Calculated properties

## BeMnAlO4 (space group P212121)
r2SCAN+U results
bulk modulus B0: 203 GPa

## BaRu2O5Cl2 (space group C2)
r2SCAN meta-GGA results
average volume per atom: 17 Å³/atom